Simulation summary

| crystal | case | theory | remark | result |
|---|---|---|---|---|
| CHCHCHCCCHO* → CCHCHCCCHO* + H* on Ir(211) | - | rev-vdW-DF2 | this method missed its lab check | forward barrier Ea,fwd, referenced to the adsorbed reactant 0.60 eV |
| reaction Ru(tmm)* + O* → Ru(CH2C(CH)CH2)* + OH* on Ru(10-15) | tmm: trimethylenemethane | r²SCAN+rVV10//rev-vdW-DF2 | the same calculation in rev-vdW-DF2 missed its lab check | activation energy relative to the separately adsorbed reactants 1.84 eV |
| polar orthorhombic (Pca21) HfO2 with Ce on 3.12% of the cation sites | stress-free, one quasi-random Hf31CeO64 cell, single domain, axis 1 the long one and 3 along the polarization as counted from fluorite | r²SCAN+rVV10 | not checked against measurements | elastic constant C11 404 GPa; elastic constant C22 414 GPa; elastic constant C33 401 GPa; elastic constant C23 136 GPa; elastic constant C13 120 GPa; elastic constant C12 158 GPa |
| clean (0001) surface of cobalt | Cl atom (bonded to Hf, and to 2 Co of the surface; one of 2 alike) of intact adsorbed HfCl4, at a coverage of 1.19/nm² | r²SCAN ΔSCF on r²SCAN+rVV10 geometries | its lab check passed, but had no case like this | BE(Cl 2p3/2) relative to the Fermi edge with single-line experimental calibration 198.93 eV |